{"compound": "orthorhombic PbZrO3", "system": "Ca_Zr, under the most favourable growth conditions for the dopant, Δμ_Ca = -5.67 eV and Δμ_Zr = -9.04 eV relative to the elemental phases", "method": "r2SCAN with HSE06 band edges", "remark": "not checked against measurements", "energy of formation for net charge -2 with the electron chemical potential at the VBM [eV]": 3.65, "formation energy (EF = Eg/2) [eV]": -0.20}
{"compound": "Nd-doped monoclinic HfO2 (P21/c) with Nd on 6.25% of cation sites and charge-compensating vacancies on 1.56% of O sites", "system": "no applied stress, one SQS realization with cell contents Hf30Nd2O63", "method": "r2SCAN+rVV10", "remark": "not checked against measurements", "shortest lattice parameter of the pseudocubic cell [angstrom]": 5.112, "median of the three pseudocubic lattice parameters [angstrom]": 5.219, "longest pseudocubic axis [angstrom]": 5.271}